First-principles data

orthorhombic LaTaO$_{4}$ was studied in r²SCAN, where its STH level depth equals 2.09 eV and its E$_{ST}$(h⁺) equals 0.667 eV. Within r²SCAN, defect chalcopyrite ZnGa2S4 (I-4) is found to have a STH level depth of 0.71 eV and an E$_{ST}$(h⁺) of 0.099 eV.